{"formula": "gas-phase dissociation Pt(MeCp)Me2(NH2) → PtMe2(NH2) + MeCp", "xc": "B2GP-PLYP-D3(BJ)//ωB97X-D3(BJ)", "remark": "not checked against measurements", "bond dissociation energy (BDE) at 0 K [eV]": 2.81}
{"formula": "cleavage of the Si-H bond of SiH2(GeH3)-H (a cluster model of SiGe) by HF2⁻ with NH4⁺ in aqueous solution", "case": "associative mechanism, 3 additional explicit waters, preformed etchant complex at 1 mol/L", "xc": "r2SCAN-D4/SMD//B3LYP-D4", "remark": "this method missed its lab check", "Gibbs free energy of the reactant complex relative to the separated reactants at 25 °C [kJ/mol]": 28.3, "Gibbs activation energy ΔG‡ of TS1 measured from the separate reactants (2 H transfers with formation of the Si-F bond, 25 °C) [kJ/mol]": 70.0, "ΔGIM relative to the sum of the isolated reactants (adduct intermediate, T = 25 °C) [kJ/mol]": 57.4, "Gibbs free energy of TS2 (Si–H bond cleavage with H transfer) relative to the separated reactants at 25 °C [kJ/mol]": 67.5, "Gibbs free energy change from the separated reactants to the product complex at 25 °C [kJ/mol]": -50.7}
{"formula": "clean, adatom-reconstructed silicon(111)-2×2 surface", "case": "band of the symmetric Si-Cl stretch of Cl bonded to Si (mixed with the Si-Si stretch of SiH bonded to two Cl and Si; one mode per cell) at the reacting site after the step SiH2Cl2(g) → SiHCl2* + H* (at an adatom and the nearest rest atom (bare Si and bare Si)), cell area 1.5 nm²", "xc": "r2SCAN+rVV10", "remark": "the product may have lower forms", "harmonic vibrational wavenumber ν̃ [1/cm]": 534, "harmonic freq. (deuterated, H → D) [1/cm]": 503}
{"formula": "interstitial H in amorphous In-Ge-O with an In/Ge atomic ratio of 5/1", "case": "q = +1, hydroxyl site: O coordinated by In (2.17 Å), In (2.23 Å), In (2.24 Å), next O 1.86 Å away from H", "xc": "r²SCAN", "remark": "a learned potential made the glass; this method's wavenumbers just missed their lab check", "harmonic ν(O-H) [1/cm]": 3454, "O–H bond distance [Å]": 0.981, "Bader charge on H [e]": 0.61}
{"formula": "amorphous multicomponent oxide with In, Ga and Zn cations in a mole ratio of 1:3:6", "case": "H atom (neighbours Zn at 1.69 Å (which has 2 O), Zn at 1.79 Å (3 O); nearest O at 2.52 and 2.61 Å) at an O vacancy with one H 2.9 Å away (charge -1; as H on metal; the missing O was bonded to 1 Ga and 3 Zn; the metals nearest to the vacant site are Zn at 1.7 Å, Ga at 1.7 Å, Zn at 1.7 Å, Zn at 2.6 Å and Zn at 2.9 Å)", "xc": "LAK on r2SCAN geometries", "remark": "such values missed their lab check, which had only other elements; a learned potential made the glass; metals trap two of the electrons, and in HSE06 such forms are almost never as stable as charge +1", "NQCC C_Q for ²H [MHz]": -0.038, "quadrupole asymmetry parameter η": 0.80}
{"formula": "hydroxylated anatase TiO2(001), with 4.7 terminal OH per nm²", "case": "O atom (in C8H19O3Ti; bonded to C and Ti; one of 2 alike) of the adsorbed product of the step O-Ti(OtBu)3* + H2O → O-Ti(OH)(OtBu)2* + tBuOH (earlier: Ti(OtBu)4 binds at O-H and loses OtBu as tBuOH), coverage 0.78 per nm²", "xc": "PBEsol ΔSCF on r2SCAN+rVV10 geometries", "remark": "its lab check passed, but had no case like this; the real surface's full reconstruction is left out; the product may have lower forms", "BE(O 1s) relative to E_vac of the surface prior to adsorption (single-line experimental calibration) [eV]": 536.64, "ΔEB(O 1s) relative to the substrate line [eV]": 0.96}
{"formula": "chd adsorbed on Rh(111) precovered with 1.9 acac per nm²", "case": "1.57 nm² cell, acac: acetylacetonate, chd: 1,3-cyclohexadiene", "xc": "optB88-vdW//rev-vdW-DF2", "remark": "the same calculation in rev-vdW-DF2 missed its lab check on clean surfaces; the clean surface's cell may differ in width", "change in adsorption energy relative to the clean surface (positive = weaker binding) [eV]": 0.19}
{"formula": "clean cobalt (0001) surface", "case": "reaction Co(C5H5)(CO)* → Co(C5H5)* + CO* (further dissociation; following CoCp(CO)2 → Co(C5H5)(CO)* + CO*; the grafted Co is bonded to four Co of the surface), 0.84 nm² surface cell", "xc": "r2SCAN+rVV10", "R(Co-C) in the transition-state geometry, bond broken [Å]": 2.62, "lower bound on ν_imag at the transition state [1/cm]": 77}
{"formula": "bare rutile GeO2(110)", "case": "ordered monolayer of the thiol C18H38S (R-SH → RS* + H*, R = octadecyl, H* on a surface anion), 3.74 molecules per nm², 2 per cell", "xc": "BEEF-vdW on rev-vdW-DF2 geometries", "remark": "this kind of calculation missed its lab check; sensitive to the slab's thickness; such changes were mostly too negative", "work function change upon coating (vacuum level shift, no band bending) [eV]": -1.78}
{"formula": "(100) surface of Si0.5Ge0.5, reconstructed p(2×2) with buckled dimers and initially bare, after adsorbing 19.6 O per square nanometre", "case": "removal of one surface atom as Ge(g), 1.23 nm² surface cell", "xc": "RPBE//r2SCAN+rVV10", "remark": "not checked against measurements; a rebuilt layer, which a real surface needn't reach; an upper bound; one random arrangement of the alloy", "E_removal (easiest site found, any ligands from the surface) [eV]": 3.40}
{"formula": "gaseous Mg(allyl)2", "case": "name: bis(allyl)magnesium", "xc": "binary-encounter-Bethe (BEB) theory on G0W0 levels//ωB97X-D3(BJ)", "remark": "not checked against measurements", "⟨σ_ion v⟩ for Maxwellian electrons at kT_e = 2 eV [m³/s]": 1.3e-15, "⟨σ_ion v⟩ for Maxwellian electrons at kT_e = 3 eV [m³/s]": 7.1e-15, "⟨σ_ion v⟩ for Maxwellian electrons at kT_e = 5 eV [m³/s]": 3.6e-14, "⟨σ_ion v⟩ for Maxwellian electrons at kT_e = 10 eV [m³/s]": 1.6e-13}
{"formula": "lone scandium atom on a free-standing one-layer 1T-HfS2 membrane with one missing S atom in the top face", "case": "activated state for permeation through the membrane", "xc": "r2SCAN+rVV10", "h above the central plane of the sheet [Å]": 0.56, "Bader charge on the Sc atom [e]": 1.60, "nearest-neighbor Sc–S distance [Å]": 2.42, "nearest-neighbor Sc–Hf distance [Å]": 2.88, "sheet deformation energy [eV]": 4.35}
{"formula": "aqueous cleavage of the Si-O bond of Si(OH)3-OH by water (helped by NH4⁺)", "case": "explicit solvation by 3 further H2O, 1 mol dm⁻³ etchant, by an associative mechanism", "xc": "LC-ωPBE-D3(BJ)/SMD//B3LYP-D4", "remark": "this method missed its lab check; in ωB97M-V/SMD it lies below a neighboring minimum, so is no barrier from that side", "Gibbs free energy difference ΔG at 25 °C of transition state 1 (Si-O formation accompanied by H transfer) with respect to the sum of the isolated reactants [kJ/mol]": 87.6, "Gibbs free energy of TS2 (Si–O bond cleavage with H transfer) relative to the separated reactants at 25 °C [kJ/mol]": 83.1}
{"formula": "wurtzite gallium nitride", "sg": "P6_3mc", "case": "substitutional Mn impurity at the Ga site next to a Be interstitial (Mn_Ga–Be_i), charge +1, Cs symmetry, local vibrational mode: the 2nd highest of 7", "xc": "PBEsol at r2SCAN's lattice", "ω_harm [1/cm]": 775}
{"formula": "near-interfacial V_Ge center in a GeO2-on-Ge(001) stack", "case": "d = 2.1 Å into Ge from interface 1, 4 bonded Ge neighbours", "xc": "r²SCAN", "remark": "one site in one model; the defect moves or rebonds away from this site; includes a wider rearrangement of the stack; its rebonding leaves an atom further out short of a bond; not converged with the cell's size; the same calculation in HSE06 missed its lab check", "effective U for charge state -3 [eV]": -0.97}
{"formula": "hydroxylated α-cristobalite SiO2(101) (4.9 OH/nm², single silanols)", "case": "etch step (*O)SnF3 + HF(g) + H2O(g) → *OH + H2O(g) + SnF4(g) (HF breaking the last Sn-O back bond, with H2O as the proton's relay; once the site has reacted with 2 HF; Sn in place of the reacting Si atom; the site also has a dative bond to *OH), 1.63 nm² surface cell", "xc": "RPBE//r2SCAN+rVV10", "remark": "r2SCAN+rVV10 missed its lab check on barriers; a barrierless path may exist; a higher saddle may lie on the way; other bonds change too; the saddle covers only a later part of the step; the saddle covers only part of the step", "transition-state energy relative to the adsorbed products [eV]": 1.00}
{"formula": "the gas-phase dissociative ionization e⁻ + SnCl3(SMe) → SnCl3 + SMe⁺ (rearranged) + 2 e⁻", "xc": "PBE0-D3(BJ)//ωB97X-D3(BJ)", "remark": "not checked against measurements", "thermochemical onset at 0 K [eV]": 10.67}
{"formula": "Si2H6 adsorbed on a silicon-terminated Mo3Si(110) slab precovered with 5.9 iodine atoms per nm²", "case": "surface cell area 1.35 nm²", "xc": "optB88-vdW//rev-vdW-DF2", "remark": "the same calculation in rev-vdW-DF2 missed its lab check on clean surfaces; it may split as it lands", "energy of adsorption (negative = exothermic) [eV]": -0.36}
{"formula": "a-InGaZnO4 functionalized with OH at 6.9 groups/nm²", "case": "C atom (in a molecule with no bond to the surface; bonded to O and W; one of 6 alike) of intact adsorbed W(CO)6, surface coverage 0.86 nm⁻²", "xc": "PBEsol ΔSCF on r2SCAN+rVV10 geometries", "remark": "its lab check passed, but had no case like this; one small patch, and a learned potential made the glass; the surface is metastable, as it has a lower form", "BE(C 1s) relative to E_vac of the surface prior to adsorption (single-line experimental calibration) [eV]": 292.26}
{"formula": "gas-phase dissociation SbCl3(PMe3) → SbCl2(PMe3) + Cl", "xc": "ωB97M-V//ωB97X-D3(BJ)", "remark": "not checked against measurements", "bond dissociation energy (BDE) at 0 K [eV]": 3.28}
{"formula": "pristine (100) facet of Cu", "case": "ordered monolayer of C6H6O (R-OH → RO* + ½ H2, R = phenyl), 2-molecule cell, 5.26 molecules/nm²", "xc": "r2SCAN+rVV10 on rev-vdW-DF2 geometries", "remark": "not checked against measurements", "per-molecule reaction energy ΔEr (from the uncoated surface and gaseous reactant, ΔEr < 0 favorable) [eV]": -0.94, "bare-surface work function Φ0 [eV]": 4.66}
{"formula": "O on Se's site beside O on Se's site across the layer in free-standing monolayer 2H-MoSe2", "xc": "r2SCAN+rVV10", "remark": "not checked against measurements", "E_bind (energy released on pairing) for neutral defects [eV]": 0.20}
{"formula": "ruthenium", "sg": "P6_3/mmc", "case": "ordered Pd-for-Ru substitution (1 per 16 Ru sites), neutral Ru15Pd supercell, space group P-6m2, uniaxial tension along [0001], all other stress components relaxed", "xc": "r²SCAN", "remark": "run without spin, though a magnetic state lies lower at the highest stress", "bond length d of the most stretched Ru–Ru pair at a tensile strain of 0% [Å]": 2.645, "bond length d of the most stretched Ru–Ru pair at a tensile strain of 1% [Å]": 2.659, "bond length d of the most stretched Ru–Ru pair at a tensile strain of 2.5% [Å]": 2.682, "bond length d of the most stretched Ru–Ru pair at a tensile strain of 5% [Å]": 2.722, "bond length d of the most stretched Ru–Ru pair at a tensile strain of 7.5% [Å]": 2.779, "bond length d of the most stretched Ru–Ru pair at a tensile strain of 8.8% [Å]": 2.846}
{"formula": "indium zinc oxide (amorphous, 2 In per 1 Zn)", "case": "O atom (bonded to 3 In at 2.04 to 2.15 Å), quenched sample no. 3, free of defects", "xc": "HSE06 on r2SCAN geometries", "remark": "such values missed their lab check; a learned potential made the glass", "¹⁷O quadrupolar coupling constant C_Q [MHz]": 2.94}